- Ca3Cu4Al4 [I-43m, no. 217]: r2SCAN Cu 3d PDOS per atom integrated over occupied states 9.8, band center ε_3d − E_F of occupied Cu states -3.50 eV, Al 3p PDOS per atom integrated over occupied states 2.9, band center ε_3p − E_F of occupied Al states -2.81 eV
- weberite-type Cd2Sb2O7: r2SCAN O 2p PDOS per atom integrated over occupied states 5.1, normalized first moment of the occupied O 2p projected density of states about the VBM -2.59 eV
- LaY2AlN [P4/mmm, no. 123]: r2SCAN Al 3p PDOS per atom integrated over occupied states 2.4, band center ε_3p − E_F of occupied Al states -1.49 eV, N 2p PDOS per atom integrated over occupied states 4.0, band center ε_2p − E_F of occupied N states -3.62 eV
- Ge2SeS [R3m, no. 160]: r2SCAN+rVV10 Ge 4s PDOS per atom integrated over occupied states 1.8, normalized first moment of the occupied Ge 4s projected density of states about the VBM -7.41 eV, Ge 4p PDOS per atom integrated over occupied states 2.0, Se 4p PDOS per atom integrated over occupied states 4.2, normalized first moment of the occupied Se 4p projected density of states about the VBM -3.88 eV, S 3p PDOS per atom integrated over occupied states 4.4
- CrCoNi14 [Amm2]: r2SCAN Cr 3d PDOS per atom integrated over occupied states 5.2, band center ε_3d − E_F of occupied Cr states -2.00 eV, Co 3d PDOS per atom integrated over occupied states 7.7, band center ε_3d − E_F of occupied Co states -2.77 eV, Ni 3d PDOS per atom integrated over occupied states 8.8, band center ε_3d − E_F of occupied Ni states -2.34 eV
- Co2Pd4As3 [Amm2, no. 38]: r2SCAN As 4p PDOS per atom integrated over occupied states 3.6, band center ε_4p − E_F of occupied As states -5.19 eV
- Li2GaAlS4 [I-4, no. 82]: r2SCAN Ga 4s PDOS per atom integrated over occupied states 0.9, normalized first moment of the occupied Ga 4s projected density of states about the VBM -6.96 eV, Ga 4p PDOS per atom integrated over occupied states 1.7, Al 3p PDOS per atom integrated over occupied states 1.6, S 3p PDOS per atom integrated over occupied states 4.9, normalized first moment of the occupied S 3p projected density of states about the VBM -1.66 eV
- RaLaZnAmO5 [Fmmm, no. 69]: r2SCAN Am 6d PDOS per atom integrated over occupied states 1.2, normalized first moment of the occupied Am 6d projected density of states about the VBM -3.73 eV, Am 5f PDOS per atom integrated over occupied states 6.2, normalized first moment of the occupied Am 5f projected density of states about the VBM -0.77 eV, O 2p PDOS per atom integrated over occupied states 5.0, normalized first moment of the occupied O 2p projected density of states about the VBM -3.12 eV
- Zr3Ni2RhAl3 [P-62m]: r2SCAN Zr 4d PDOS per atom integrated over occupied states 3.0, band center ε_4d − E_F of occupied Zr states -2.26 eV, Ni 3d PDOS per atom integrated over occupied states 8.8, band center ε_3d − E_F of occupied Ni states -2.34 eV, Rh 4d PDOS per atom integrated over occupied states 8.5, band center ε_4d − E_F of occupied Rh states -3.09 eV
- Sc6ZrIn [P4/mmm, no. 123]: r2SCAN Sc 3d PDOS per atom integrated over occupied states 1.8, band center ε_3d − E_F of occupied Sc states -0.97 eV, Zr 4d PDOS per atom integrated over occupied states 3.4, band center ε_4d − E_F of occupied Zr states -0.91 eV, In 5s PDOS per atom integrated over occupied states 1.3, band center ε_5s − E_F of occupied In states -5.77 eV
- Ba3In2Al2 [C2/m, no. 12]: r2SCAN Al 3p PDOS per atom integrated over occupied states 2.7, band center ε_3p − E_F of occupied Al states -1.83 eV
- Ti2VB6 [P6/mmm, no. 191]: r2SCAN Ti 3d PDOS per atom integrated over occupied states 2.9, band center ε_3d − E_F of occupied Ti states -3.56 eV, V 3d PDOS per atom integrated over occupied states 3.8, band center ε_3d − E_F of occupied V states -3.19 eV, B 2p PDOS per atom integrated over occupied states 2.6, band center ε_2p − E_F of occupied B states -5.69 eV
- LaCuSnSe3 [P2_1/m, no. 11]: r2SCAN+rVV10 La 5d PDOS per atom integrated over occupied states 1.9, La 4f PDOS per atom integrated over occupied states 0.2, normalized first moment of the occupied La 4f projected density of states about the VBM -1.76 eV, Cu 3d PDOS per atom integrated over occupied states 9.7, normalized first moment of the occupied Cu 3d projected density of states about the VBM -2.14 eV, Sn 5s PDOS per atom integrated over occupied states 1.9
- NbPt6Sn [P4/mmm]: r2SCAN Nb 4d PDOS per atom integrated over occupied states 4.0, band center ε_4d − E_F of occupied Nb states -4.37 eV, Pt 5d PDOS per atom integrated over occupied states 9.0, band center ε_5d − E_F of occupied Pt states -4.07 eV, Sn 5s PDOS per atom integrated over occupied states 1.4, band center ε_5s − E_F of occupied Sn states -8.76 eV
- YPd2In2 [P2_1/m, no. 11]: r2SCAN In 5p PDOS per atom integrated over occupied states 2.2, band center ε_5p − E_F of occupied In states -2.78 eV
- ZnTiSb2O6 [Pm, no. 6]: r2SCAN Zn 3d PDOS per atom integrated over occupied states 9.9, normalized first moment of the occupied Zn 3d projected density of states about the VBM -4.66 eV, Ti 3d PDOS per atom integrated over occupied states 2.0, normalized first moment of the occupied Ti 3d projected density of states about the VBM -3.56 eV, Sb 5s PDOS per atom integrated over occupied states 1.6, normalized first moment of the occupied Sb 5s projected density of states about the VBM -5.83 eV
- Rb8As2Se [Immm]: r2SCAN+rVV10 Rb 4p PDOS per atom integrated over occupied states 6.0, normalized first moment of the occupied Rb 4p projected density of states about the VBM -12.49 eV, As 4s PDOS per atom integrated over occupied states 1.8, normalized first moment of the occupied As 4s projected density of states about the VBM -8.41 eV, As 4p PDOS per atom integrated over occupied states 4.8, normalized first moment of the occupied As 4p projected density of states about the VBM -0.37 eV
- ZrNbCo [Fddd]: r2SCAN Zr 4d PDOS per atom integrated over occupied states 3.2, band center ε_4d − E_F of occupied Zr states -1.94 eV, Nb 4d PDOS per atom integrated over occupied states 4.3, band center ε_4d − E_F of occupied Nb states -1.90 eV, Co 3d PDOS per atom integrated over occupied states 7.9, band center ε_3d − E_F of occupied Co states -1.98 eV
- NiRu2Pt2 [I4/mmm, no. 139]: r2SCAN Ni 3d PDOS per atom integrated over occupied states 8.7, band center ε_3d − E_F of occupied Ni states -2.07 eV, Ru 4d PDOS per atom integrated over occupied states 7.1, band center ε_4d − E_F of occupied Ru states -3.21 eV, Pt 5d PDOS per atom integrated over occupied states 8.9, band center ε_5d − E_F of occupied Pt states -3.85 eV
- Ca2PtZn [P4/mmm, no. 123]: r2SCAN Pt 5d PDOS per atom integrated over occupied states 9.5, band center ε_5d − E_F of occupied Pt states -2.86 eV, Zn 3d PDOS per atom integrated over occupied states 10, band center ε_3d − E_F of occupied Zn states -7.34 eV
- NaBa3Gd3Si6O20 [Ama2, no. 40]: r2SCAN Si 3p PDOS per atom integrated over occupied states 0.9, normalized first moment of the occupied Si 3p projected density of states about the VBM -3.78 eV, O 2p PDOS per atom integrated over occupied states 5.1, normalized first moment of the occupied O 2p projected density of states about the VBM -2.07 eV
- AgPdP2O7 [C2, no. 5]: r2SCAN O 2p PDOS per atom integrated over occupied states 5.0, normalized first moment of the occupied O 2p projected density of states about the VBM -4.25 eV
- LiAuI4 [P21/c]: r2SCAN+rVV10 Au 5d PDOS per atom integrated over occupied states 9.4, normalized first moment of the occupied Au 5d projected density of states about the VBM -4.08 eV, I 5p PDOS per atom integrated over occupied states 5.3, normalized first moment of the occupied I 5p projected density of states about the VBM -1.68 eV
- Ni9Ga2Sn [P4/mmm]: r2SCAN Sn 5s PDOS per atom integrated over occupied states 1.5, band center ε_5s − E_F of occupied Sn states -8.58 eV, Sn 5p PDOS per atom integrated over occupied states 2.9, band center ε_5p − E_F of occupied Sn states -4.65 eV
- Na2CuSe2 [Cmc21]: r2SCAN Cu 3d PDOS per atom integrated over occupied states 9.6, band center ε_3d − E_F of occupied Cu states -2.30 eV, Se 4p PDOS per atom integrated over occupied states 5.0, band center ε_4p − E_F of occupied Se states -2.11 eV
- langbeinite-type Rb2Ca2(SO4)3: r2SCAN Rb 4p PDOS per atom integrated over occupied states 6.0, normalized first moment of the occupied Rb 4p projected density of states about the VBM -8.50 eV, S 3p PDOS per atom integrated over occupied states 1.2, normalized first moment of the occupied S 3p projected density of states about the VBM -5.83 eV, O 2p PDOS per atom integrated over occupied states 5.0, normalized first moment of the occupied O 2p projected density of states about the VBM -2.50 eV
- BaMn2Bi2 [I4/mmm, no. 139]: r2SCAN+rVV10 Ba 5p PDOS per atom integrated over occupied states 6.0, normalized first moment of the occupied Ba 5p projected density of states about the VBM -14.36 eV, Mn 3d PDOS per atom integrated over occupied states 5.5, normalized first moment of the occupied Mn 3d projected density of states about the VBM -3.53 eV, Bi 6s PDOS per atom integrated over occupied states 1.8, normalized first moment of the occupied Bi 6s projected density of states about the VBM -10.96 eV
- La3YIn12 [P4/mmm, no. 123]: r2SCAN La 5d PDOS per atom integrated over occupied states 2.5, band center ε_5d − E_F of occupied La states -2.07 eV, La 4f PDOS per atom integrated over occupied states 0.1, band center ε_4f − E_F of occupied La states -1.13 eV, Y 4d PDOS per atom integrated over occupied states 2.3, band center ε_4d − E_F of occupied Y states -2.05 eV
- K3PbIrO6 [R-3c, no. 167]: r2SCAN K 3p PDOS per atom integrated over occupied states 6.0, normalized first moment of the occupied K 3p projected density of states about the VBM -12.60 eV, Pb 6s PDOS per atom integrated over occupied states 1.3, normalized first moment of the occupied Pb 6s projected density of states about the VBM -6.94 eV, Pb 6p PDOS per atom integrated over occupied states 0.9, normalized first moment of the occupied Pb 6p projected density of states about the VBM -3.58 eV
- RbSc3F10 [Pmma]: r2SCAN Rb 4p PDOS per atom integrated over occupied states 6.0, normalized first moment of the occupied Rb 4p projected density of states about the VBM -6.95 eV, Sc 3d PDOS per atom integrated over occupied states 1.0, normalized first moment of the occupied Sc 3d projected density of states about the VBM -2.62 eV, F 2p PDOS per atom integrated over occupied states 5.6, normalized first moment of the occupied F 2p projected density of states about the VBM -1.84 eV
- Sr3In3Ga8 [Immm, no. 71]: r2SCAN Ga 4p PDOS per atom integrated over occupied states 2.3, band center ε_4p − E_F of occupied Ga states -3.16 eV
- C2H6ClN5O4 [P-1, no. 2]: r2SCAN+rVV10 C 2p PDOS per atom integrated over occupied states 1.9, normalized first moment of the occupied C 2p projected density of states about the VBM -7.09 eV, H 1s PDOS per atom integrated over occupied states 0.4, normalized first moment of the occupied H 1s projected density of states about the VBM -8.40 eV, O 2p PDOS per atom integrated over occupied states 4.7, normalized first moment of the occupied O 2p projected density of states about the VBM -4.50 eV